First-principles data

Compound  Case  Theory  Remark  Result
the reaction Mo((CH3)3CN)2Cl2* → Mo((CH3)3CN)2Cl* + Cl* on Mo(110) precovered with 9.1 NH per nm²  1.75 nm² cell  rev-vdW-DF2  this method missed its lab check on clean surfaces' barriers; the layer rearranges into a higher form than its reference, and a lower one may exist; the layer has a lower arrangement that the search missed; the barrier may be far too high, as the path may not begin at the reactant's lowest pose; no saddle was found on the path  barrier along the proposed path, relative to the adsorbed reactant 0.31 eV
the reaction Al(C2H5)3* → Al(C2H5)2* + C2H5* on Al/Ni-terminated NiAl(110) precovered with 1.2 iPr-dad per nm²  1.64 nm² cell, iPr-dad: 1,4-diisopropyl-1,4-diazabutadiene  optB88-vdW//rev-vdW-DF2  the same calculation in rev-vdW-DF2 missed its lab check on clean surfaces' barriers; no saddle, and the path may rise further  barrier along the proposed path, relative to the adsorbed reactant 0.11 eV; maximum energy along the proposed reaction path, relative to the gas-phase reactant -1.23 eV